Calculated properties

compound  space group  theory  static k value
RaHfSeS2  I4/mcm  r2SCAN+rVV10  49.6
Ga8S9  P-3m1  r2SCAN  8.9
K3SbTe3  P213  r2SCAN+rVV10  8.0
Sr2HfZrO6  P21/c  HSE06  32.1
BaHPO3  R3m  r2SCAN+rVV10  9.4
La2MgO4  P42/ncm  r2SCAN  27.7
Hg3Te2Br2  I213  r2SCAN+rVV10  18.5
Be2GeO4  R-3  r2SCAN+rVV10  6.5
Tl3CuSn2S6  P63  r2SCAN  25.7
LiReO4  I41/a  r2SCAN  11.1
B3 BeTe  -  r2SCAN  8.2
CsNaPdP2  C2/m  r2SCAN+rVV10  9.4
Hg2GeTe4  I-4  r2SCAN+rVV10  19.0
Y2O2(CO3)  Cmcm  HSE06  12.2
sulvanite Cu3NbSe4  -  r2SCAN  7.2
NaTl3Se4  I422  r2SCAN+rVV10  30.5
VO2F  Cc  r2SCAN  23.6
pseudowollastonite-type BaGeO3  -  r2SCAN  8.3
BeAs2O6  C2  r2SCAN  6.2
Tl3InCl4  R-3m  r2SCAN+rVV10  88.2
K3NaAu2As2  P21/m  r2SCAN+rVV10  14.3
Pr4Sc5Rh7O24  P21/c  r2SCAN  21.8
AlVO4  Fd-3m  r2SCAN  9.9
TlYTe2  R-3m  r2SCAN+rVV10  19.7
LuCuSe2  P2/m  r2SCAN  15.5
Na2PtTe2  Immm  r2SCAN+rVV10  16.8
Na2CuTaS4  I-42m  r2SCAN  14.9
MgC2O4  P21/c  HSE06  7.5
RaSrHf2O6  Cmmm  r2SCAN  39.5
ZrVO3(PO4)  P-1  r2SCAN  10.1
K3BeF5  I4/mcm  r2SCAN+rVV10  5.7
MoO2F2  R3  r2SCAN  4.6